Crystal, Symmetry, Method, Remark, Mixing enthalpy with respect to P63/mmc LaAuSi and P63/mmc LaAgSi [meV per atom]
La₄AgAu₃Si₄, Imm2, r2SCAN+D3(BJ)+SOC, doubtful: it includes the strain energy of another functional's geometry, 3.668